At the r²SCAN level, a (100)-oriented surface of tetragonal MoGeSi [I4mm] (11.5 Å film) shows a work function of 4.8 eV.
At the PBE level, a (010)-oriented surface of monoclinic IrTiSi2 [P21/m] (6.0 Å film) shows a density of states within about 0.2 eV of the Fermi level of 0.702 states/eV per atom.
According to WC, rhombohedral NbTaAg2O6 [R3] has a formation energy of -2.1 eV/atom.
At the PBE level, a (110)-cut slab of BiNa (about 7 Å thick ({100} on the underlying cubic axes), with Rb for the outermost Na) shows a work function of 2.2 eV.
According to PW91, cubic RhMn [Pm-3m] has a density of states within about 0.2 eV of the Fermi level of 0.756 states/eV per atom, a mean Fermi velocity of 4.089 10⁵ m/s, a spin polarisation near the Fermi level of 79.47 % and a largest spin moment on one atom of 3.442 μB. Experimentally, RhMn (tetragonal CuAu (L1_0) type, P4/mmm) has an ordered moment of 2.3 μB (for Mn, 77 K, neutron diffraction).
At the r²SCAN level, monoclinic InAl2B3SbAs5 [Cm] shows an electron effective mass of 0.13 m_e.
At the RPBE level, the (001) surface of β-Ag2Te [P21/c] (15.5 Å film) shows an ionization potential of 3.9 eV.
At the PET-OMat-S (machine-learned potential) level, tetragonal Al2GaN2As [I-4m2] shows a bulk modulus of 119 GPa.
According to PBE, monoclinic Zn6Cd3Mg3Se8S4 [Cm] (remark: doubtful: it includes the strain energy of another functional's geometry) has an energy of mixing from MgCdZn2S4 and MgCdZn2Se4 in the P3m1 structure of 3.426 meV/atom.
According to PBE, cubic Sr3BaS4 [Pm-3m] has a static dielectric constant of 14.
According to LDA, cubic Mo2WTa [Fm-3m] has a density of states within about 0.4 eV of the Fermi level of 0.475 states/eV per atom.
At the PBE+D3(BJ) level, a Sn-on-Ga substitution (Sn_Ga) (next to 1 Ga and 3 S) in trigonal Ga3InSe2S2 [P3m1] (1 in 12) shows a lattice constant a of 3.791 Å, a lattice constant c of 15.89 Å, a mean distance from the doped site to its 4 nearest neighbours of 2.618 Å and a change in volume per atom of 1.817 %.
According to r²SCAN, cubic Cu4Sc3Y [Im-3m] has a formation energy of -0.3 eV/atom.
At the PBE level, the (100) surface of B19 MoIr [Pmma] (13.4 Å film) shows a mean distance to the nearest neighbour of 2.654 Å, a distance between the film's outermost nuclei of 11.03 Å and a shortest distance between two atoms of 2.632 Å.
According to PBEsol, the (11-20) surface of Pb5SSe2Te2 [R3m] (6.6 Å film) has a mean distance to the nearest neighbour of 2.798 Å, a distance between the film's outermost nuclei of 4.620 Å and a shortest distance between two atoms of 2.531 Å.
At the PBEsol level, a (111)-oriented surface of geversite (PtSb2) (3.7 Å film) (remark: doubtful: the cells may differ in a second way, such as a distortion that only some of them made, so their differences needn't come from the stated change) shows a surface energy of 0.7 J/m2.